Computed values

With PET-OMAD-S (machine-learned potential), we obtain for the (0 0 1) face of zirconium tantalum nitride (ZrTaN3) in No. 62 (12.0 Å film) an E_surf of 3.14 J m-2. With EAM (force field), we obtain for intermetallic Cu7Al3(1 0 0) surface in No. 12 (12.8 Å film) an E_surf of 1.45 J m-2. With r2SCAN, we obtain for ordered Mg0.5Zn0.5Pd(1 1 0) surface in No. 123 (6.2 Å film) an E_surf of 1.33 J m-2. With r2SCAN, we obtain for the (100) surface of Sc5AsSe4 in Immm (3.8 Å film) (remark: doubtful: the cell's symmetry or starting geometry may have kept it from a lower structure) an E_surf of 0.95 J m-2. Calculations on the (010) surface of Ba2CaNbO6 in C2/m (8.9 Å film) with r2SCAN yield an E_surf of 1.08 J m-2. Calculations on the (001) surface of RhBiSe in P213 (12.6 Å film) with vdW-DF-cx (remark: doubtful: it includes the strain energy of another functional's geometry) yield an E_surf of 1.08 J m-2. Calculations on intermetallic Ta6Mo5Co(0 0 1) surface in No. 71 (20.2 Å film) with MACE-MPA-0 (machine-learned potential) yield an E_surf of 2.83 J m-2. With r2SCAN, we obtain for intermetallic Pd2AuCuSn4(11-20) surface in No. 164 (10.3 Å film) an E_surf of 0.93 J m-2. With r2SCAN+SOC, we obtain for the (10-10) surface of LuCuAl in P-62m (6.0 Å film) (remark: doubtful: it includes the strain energy of another functional's geometry) an E_surf of 1.76 J m-2. With r2SCAN, we obtain for the (110) surface of Ti3PN in Cmcm (6.0 Å film) an E_surf of 2.36 J m-2. Calculations on the (11-20) face of indium cobalt nickel antimonide (In2CoNiSb2) in No. 160 (6.5 Å film) with HSE12 (remark: doubtful: it includes the strain energy of another functional's geometry) yield an E_surf of 0.93 J m-2. Calculations on intermetallic MoNi2Al(1 1 0) surface in No. 123 (5.7 Å film) with r2SCAN+rVV10 (remark: doubtful: it includes the strain energy of another functional's geometry) yield an E_surf of 2.62 J m-2. With SOGGA, we obtain for intermetallic MnFe2Ni3(1 0 0) surface in No. 12 (14.9 Å film) (remark: doubtful: it includes the strain energy of another functional's geometry) an E_surf of 2.69 J m-2. Calculations on intermetallic TaCo4Ga3(1 0 0) surface in No. 139 (8.2 Å film) with PBEsol yield an E_surf of 1.86 J m-2. With r2SCAN, we obtain for intermetallic La4AuAg2Ga(10-10) surface in No. 166 (7.6 Å film) an E_surf of 0.92 J m-2. Calculations on the (001) surface of Ag2CuIn4 in C2/m (16.2 Å film) with PET-MAD-S 1.6 (machine-learned potential) yield an E_surf of 0.72 J m-2. With r2SCAN+SOC, we obtain for intermetallic Mg2LaPd(1 1 0) surface in No. 63 (11.9 Å film) (remark: doubtful: it includes the strain energy of another functional's geometry) an E_surf of 1.06 J m-2. Calculations on ditantalum silicide(1 0 0) surface in No. 140 (15.3 Å film) with r2SCAN yield an E_surf of 3.41 J m-2. With PBEsol, we obtain for intermetallic Ni2AuSn4(10-11) surface in No. 166 (3.6 Å film) an E_surf of 0.87 J m-2. Calculations on intermetallic WIr2In(1 1 0) surface in No. 123 (12.1 Å film) with r2SCAN yield an E_surf of 2.23 J m-2. Calculations on ordered Mg0.5Zn0.5Te(1 1 0) surface in No. 122 (6.7 Å film) with PET-OMat-S (machine-learned potential) yield an E_surf of 0.29 J m-2. With PET-OMat-S (machine-learned potential), we obtain for the (010) surface of HfCoAs in Pnma (9.4 Å film) an E_surf of 1.71 J m-2. With PBEsol, we obtain for the (11-20) face of magnesium rhodium tin germanide (Mg4Rh2SnGe) in No. 187 (4.4 Å film) an E_surf of 1.12 J m-2. Calculations on intermetallic MgScHf(1 0 0) surface in No. 129 (6.3 Å film) with HSE06 (remark: doubtful: it includes the strain energy of another functional's geometry) yield an E_surf of 1.38 J m-2. Calculations on intermetallic Ta2Fe3Ga(10-10) surface in No. 194 (4.2 Å film) with HSEsol (remark: doubtful: it includes the strain energy of another functional's geometry) yield an E_surf of 2.78 J m-2. With rev-vdW-DF2, we obtain for the (1 0 0) face of palladium bismuth arsenide (Pd4BiAs3) in No. 44 (9.7 Å film) (remark: doubtful: it includes the strain energy of another functional's geometry) an E_surf of 0.90 J m-2. With r2SCAN, we obtain for the (1 0 1) face of rhodium zinc silicide (Rh5Zn4Si) in No. 123 (5.8 Å film) an E_surf of 2.15 J m-2. With PBEsol, we obtain for intermetallic Cu3Al(10-10) surface in No. 194 (8.9 Å film) an E_surf of 1.57 J m-2. With HSE06, we obtain for the (0 1 0) face of aluminum manganese tungsten oxide (Al2MnWO8) in No. 65 (9.7 Å film) (remark: doubtful: it includes the strain energy of another functional's geometry) an E_surf of 0.33 J m-2. With PBEsol, we obtain for the (100) surface of YMnVSi2 in I-4m2 (7.6 Å film) (remark: doubtful) an E_surf of 2.23 J m-2. With PBEsol, we obtain for thorium tetrachloride(1 0 1) surface in No. 88 (11.5 Å film) an E_surf of 0.13 J m-2. Calculations on intermetallic TiTa6Nb2(0001) surface in No. 164 (17.0 Å film) with BEEF-vdW yield an E_surf of 2.71 J m-2.